Computed values

## Sr3Al2As4 [#15]
HSE06 results
unit-cell parameter a: 13.55 Å
b lattice parameter: 10.48 Å
length of lattice vector c: 6.845 Å

## Rh6Ni5 [P-1]
GGA-PBEsol results
unit-cell parameter a: 4.471 Å
b lattice parameter: 5.749 Å
length of lattice vector c: 5.762 Å
calculated density: 11.28 g/cm3
avg. NN distance rNN: 2.541 Å
mean interatomic distance between rhodium and its 12 nearest neighbouring atoms: 2.588 Å

## aluminium [#213]
r²SCAN results
unit-cell parameter a: 6.901 Å

## HfRh6Ge3P [#187]
r²SCAN results
unit-cell parameter a: 7.039 Å
length of lattice vector c: 3.757 Å